Simulation summary

[r²SCAN+rVV10] substrate-free ZrO2 film 6 cation layers thick, cut parallel to the (110) plane of the tetragonal P42/nmc crystal, indices for (a, b, c) = (3.6, 3.6, 5.2) Å, substitutional NH on O sites, 2 per 26 Å² on each side (remark: not checked against measurements): energy of the parent bulk crystal relative to the bulk monoclinic (P21/c) phase = 60.9 meV per cation
[LDA on r²SCAN+rVV10 geometries] unsupported 6-cation-layer (001) slab cleaved from ferroelectric o-HfO2 (Pca21), polar direction [001], 1×2 periodicity, OH⁻/H⁺ adsorbed on the positive/negative surface, 1 of each ion per 52 Å² cell (remark: not checked against measurements): energy of the parent bulk crystal relative to the bulk monoclinic (P21/c) phase = 48.6 meV per cation
[r²SCAN+rVV10] substrate-free Hf0.5Zr0.5O2 film 8 cation layers thick, cut parallel to the (100) plane of the tetragonal P42/nmc crystal, planes indexed in a 3.6 × 3.6 × 5.2 Å lattice, alternating hafnium and zirconium planes, NH replacing oxygen at 3 site(s) per 37 Å² on each face (remark: not checked against measurements): energy of the parent bulk crystal relative to the bulk monoclinic (P21/c) phase = 94.5 meV per cation